crystal	space group	system	method	calculated E_g (direct) [eV]
ordered Mg0.5Zn0.5Se	Cmmm, orthorhombic	-	DFT (PBE)	1.785
Sr3HfTiO7	I4mm, tetragonal	ε = +1.5% along [001], all other strain components zero	DFT (PBEsol)	2.101
ordered Sn0.5Si0.5SSe	-	isolated sheet, both in-plane lattice constants changed by +2.4%	DFT (PBEsol)	0.594
Nowotny–Juza LiZnP	-	ε = +2.25% along [110], all other strain components zero	GW (G₀W₀@PBE)	2.245
BiSbSe3	-	isolated sheet, both in-plane lattice constants changed by +2%	DFT (PBEsol)	0.945
BaPbZrHfO6	I-4, tetragonal	-	DFT (PBEsol)	3.432
ordered GeS0.25Se0.5Te0.25	Pm, monoclinic	-1% equibiaxial strain in (001)	DFT (LDA)	0.609
ordered InTe0.125S0.125Se0.75	R3m, rhombohedral	-1% equibiaxial strain in (0001)	r2SCAN+D3(BJ)	0.903